First-principles data

compound & symmetry & system & functional & nearest-neighbour W–Ge distance, charge state 0 [angstrom] & W displacement from the ideal lattice site, charge state 0 [angstrom] \\
\hline
zinc-blende GeSi & F-43m & W on Si's site & DD-RSH-CAM & 2.47 & 0.13 \\